MnCo3PbSn3 (space group R3) | optB88-vdW (remark: doubtful: it includes the strain energy of another functional's geometry) | formation energy from the elements 0.26 eV per atom
Ge5Si3 (space group P3m1), -0.8% uniaxial strain along [1-100] | PBEsol | ⟨ε_⊥⟩ 0.161 %
YAlN₂ (space group R-3m, No. 166) | PBEsol | harmonic mean of the directional hole effective masses 0.448 m₀ | Hill-averaged shear modulus G_H 101.2 GPa | Young's modulus (Voigt–Reuss–Hill average) 259.6 GPa | elastic constant C11 350.1 GPa | elastic constant C12 138.3 GPa
Mg2Zn3S4Se (space group R3m) | PET-MAD-S 1.6+D3(BJ) (machine-learned potential) | volume 21.1 Å^3/atom